First-principles data

[DFT (PBEsol)] cubic Nb (Im-3m), substitutional S on the Nb site at the 1/2⟨111⟩ edge dislocation, Burgers vector b = 1/2⟨111⟩, ξ = ⟨112⟩, glide on (110), linear defect density of 1 per 8.0 Å (remark: the same calculation in r2SCAN missed its lab check in other metals): segregation energy to the dislocation, sign chosen so that positive means attraction = 1.31 eV
[HSE06 on r2SCAN geometries] amorphous In-Ga-Zn-O (In:Ga:Zn = 2:3:1), In atom (bonded to 5 O; 3.98 Å from the defect) at an O vacancy (charge +2; the missing O was bonded to 1 In and 2 Ga; nearest metals Ga at 2.0 Å, In at 2.0 Å, Ga at 3.0 Å, Ga at 3.1 Å and Ga at 3.5 Å) (remark: such values missed their lab check, which had only other elements; a learned potential made the glass): indium-115 quadrupolar coupling C_Q = 165 MHz
[HSE06 on r2SCAN geometries] a-InGaZnO4 (low density, 5.53 g/cc), O atom (bonded to 2 In and 1 Ga; to 2 In and 2 Ga without the defect; 3.17 Å from the defect) at interstitial H (charge -1; as H on metal; nearest metals Ga at 1.5 Å, Ga at 2.7 Å, Ga at 2.8 Å, Ga at 3.2 Å and Zn at 3.3 Å) (remark: such values missed their lab check; a learned potential made the glass; usually not the lowest form at this charge; includes a lasting rearrangement of the glass): C_Q(¹⁷O) = 4.67 MHz
[r2SCAN+rVV10] unsupported (101) nanosheet comprising 8 cationic layers of m-ZrO2 (P21/c), with 2 adsorbed H2O per face in a 42 Å² surface unit cell (remark: not checked against measurements): mean bond length in cation plane 1 from each surface, averaged over both sides = 2.089 Å, mean bond length in cation plane 2 from each surface, averaged over both sides = 2.146 Å, mean bond length in cation plane 3 from each surface, averaged over both sides = 2.139 Å, mean bond length in cation plane 4 from each surface, averaged over both sides = 2.142 Å
[PBEsol on HSE06 geometries] HfO4Zr (Pc), Al replacing Zr next to W replacing Hf, polar orthorhombic phase, Hf and Zr in alternate (001) planes, charge -1, spin 1, about C1 symmetry, nucleus: Hf with 7 O at 2.05 to 2.25 Å, 3.53 Å from the atom with the most spin (remark: hardly checked against measurements for such a metal; the isotropic part lacks core polarization): isotropic hyperfine coupling constant of ¹⁷⁷Hf = 4.92 MHz, ¹⁷⁷Hf dipolar HFC A_dip (A∥ = A_iso + 2A_dip) = 0.35 MHz
[HSE06//r2SCAN+rVV10] reconstruction of the clean β-phase Ga2O3 (010) face, with 7.3 O removed per nm² and 2 F put in place of each, removal of one surface atom as GaF3(g), 1.37 nm² slab cell (remark: not checked against measurements; a rebuilt layer, which a real surface needn't reach; an upper bound): minimum removal energy over the sites sampled, any ligands coming from the surface = 3.11 eV
[DFT (r2SCAN)] monoclinic HfO2, N replacing O next to Ta replacing Hf, energetically preferred configuration in each charge state (remark: not checked against measurements): relaxation volume in charge state -1 with the Fermi level at the valence band maximum = 1.2 Å^3, V_rel (q = -1, E_F = CBM) = 0.4 Å^3
[DFT (r2SCAN)] amorphous In-Ga-O with In:Ga = 1:2, O atom (bonded to 2 In and 1 Ga; 2.33 Å from the defect) at an O vacancy (charge +2; the missing O was bonded to 2 In and 1 Ga; nearest metals Ga at 2.1 Å, In at 2.2 Å, In at 2.4 Å, Ga at 2.9 Å and Ga at 3.4 Å) (remark: not checked against measurements; a learned potential made the glass; without the cell's charged background, about 0.2 eV higher per unit of positive charge; with the core hole its sign may differ): initial-state O 1s core-level binding energy shift relative to the O average in the defect-free film = -0.49 eV, initial-state ΔBE(O 1s) vs. the same atom without the defect = 0.24 eV
[hybrid DFT (HSE06)] selenium substituting for silicon with added hydrogen close to the interface between SiO2 and Si(001), 3.7 angstroms inside the silicon from interface 1 (remark: one site in one model; not checked against measurements): binding energy E_b referenced to an isolated H atom, positive for a bound state, with the defect charge unchanged at +1 = 2.67 eV, binding energy E_b referenced to an isolated H atom, positive for a bound state, with the defect charge unchanged at 0 = 2.42 eV, binding energy referenced to a single H atom in vacuum (p-type limit with E_F at the Si VBM, positive for exothermic binding) = 2.33 eV, energy required to remove H as a free atom with E_F at the center of the Si bandgap = 2.67 eV, binding energy referenced to a single H atom in vacuum (n-type limit with E_F at the Si CBM, positive for exothermic binding) = 2.48 eV
[DD-r2SCAN] alpha-quartz O2Si (P3221), F replacing O next to Mg replacing Si, overall spin moment 1 μB when the defect charge is 0, 0 μB when it is -1 (remark: such barriers missed their lab check, and real ones can be far lower): non-radiative hole-capture barrier by Marcus theory, starting from charge state -1 = 0.68 eV
[r2SCAN+rVV10 with HSE06 band edges] tellurantimony (Sb2Te3), B replacing Te, 6c Wyckoff site, 3 Sb neighbors, mean distance 3.00 Å (remark: an unsure finite-size correction; spin-orbit coupling matters here, and is left out; a charge may not be stable; this method missed its lab check): transition level (-1/-3) above E_v = 0.39 eV, transition level (-1/-3) below E_c = 0.04 eV
[ωB97M(2) with measured sublimation enthalpies] reaction Co(Me-amd)2(g) → Co(s) + 2 C2H4(g) + 4 HCN(g) + 3 H2(g), Me-amd: N,N'-dimethylacetamidinate (remark: the same calculation in ωB97M-V missed its lab check): enthalpy of reaction at 298 K = 5.35 eV